HSE06 gives the lanthanum rhodium phosphide LaRhP [I41md] a formation energy from the elements of -1.47 eV per atom.
PBEsol predicts that intermetallic Sc3Ir2Tl [P4/mmm] has a volume of 18.4 Å^3/atom.
PBEsol predicts that Mg4Cd2S5O [Cm] (remark: doubtful) has a one-third of the trace of the high-frequency dielectric tensor of 4.909 and an orientationally averaged refractive index in the long-wavelength limit of 2.216.
mBEEF gives the ruthenium palladium phosphide RuPdP [P4/nmm] (constrained to the CoPdP lattice) a DOS within ~0.2 eV of E_F of 0.688 states/eV per atom.
rev-vdW-DF2 gives intermetallic Hf2MoPd [P4/mmm] a formation energy from the elements of -0.47 eV per atom.
PBEsol predicts that the lanthanum indium selenide LaInSe2 [Pmn21] has a volume of 25.8 Å^3/atom.
LDA predicts that intermetallic Ag2AuCu [P4/mmm] has a formation energy from the elements of 0.02 eV per atom.
GLLB-SC gives ZrO2 [Pca21] (-1% biaxial strain in the (010) plane) a calculated band gap E_g of 7.03 eV. Measurements on unstrained ZrO2 (phase not stated) find a band gap of 5.8 eV (indirect).
r2SCAN gives zinc telluride [R3m] an ε_s of 10.3. When ZnTe (zincblende, F-43m) is measured, the static permittivity is 9.7 (300 K).
PBEsol gives intermetallic Ti6Mn3Tl2In [Cmmm] (remark: doubtful: it relaxed to a cell whose proportions differ from the given one's by over 8%) a DOS within ~0.4 eV of E_F of 0.645 states/eV per atom, a modulus of rigidity (Hill average) of 50.65 GPa, a polycrystalline Young's modulus (Hill) of 134.4 GPa, a highest zone-center phonon frequency of the computed cell of 301.6 cm^-1, a mixing energy relative to Ti2MnIn and Ti2MnTl in the P4/mmm structure of -0.264 meV atom⁻¹ and a Poisson's ratio (Hill) of 0.327.
r2SCAN-L predicts that ordered Co2Si0.5Ge0.5 [P4/mmm] (remark: doubtful) has a magnetization M of 0.13 Bohr magnetons per atom.
HSE06 gives intermetallic HfFeIrIn [F-43m] (under biaxial strain of +2.4% in the (110) plane, other dimensions fixed) a ΔE vs. the undeformed cell of 25.80 meV atom⁻¹ and an avg. in-plane stress (+ = tension) of 10.14 GPa.